DFT results

- the gas-phase dissociative ionization e⁻ + SiH(OEt)2 → SiH(OEt) + OEt⁺ (rearranged) + 2 e⁻: PBE0-D3(BJ)//ωB97X-D3(BJ) (remark: not checked against measurements) thermochemical onset at 0 K 9.67 eV
- clean Cu(111), C atom (bonded to 2 H, O and C) of intact adsorbed EtOH, areal coverage of 1.14 per square nanometer: r2SCAN on r2SCAN+rVV10 geometries (remark: the hole is probably overscreened in this small cell) net Bader charge of the core-ionized carbon atom, core-hole charge included -0.62 e, Bader electrons gained by the adsorbate upon core-hole creation (overestimates the charge transfer) 0.38
- the aqueous equilibrium [Pd(H2O)4]²⁺ + NH2OH ⇌ [Pd(NH2OH)(H2O)3]²⁺ + H2O, ligand, in any protonation state: hydroxylamine: r2SCAN-D4/SMD//B3LYP-D4 with no outer waters (remark: the same calculation in ωB97M-V/SMD missed its lab check; the method's mean absolute error on like measurements is 8.8 log units) log10 K_assoc at T = 25 °C 14.2
- H-covered Ge(110), reaction SnCl4(g) + H* → SnCl3* + HCl(g) (exchange with a surface group; the two bonds swap partners) at a surface Ge atom, 1.36 nm² cell: rev-vdW-DF2//r2SCAN+rVV10 (remark: not checked against measurements) activation energy with respect to the adsorbed reactant 1.36 eV, ΔETS with reactants at infinite separation as reference 1.04 eV, backward barrier from the adsorbed products 1.70 eV, overall activation energy, largest rise from any state to a later one, with desorption included 1.36 eV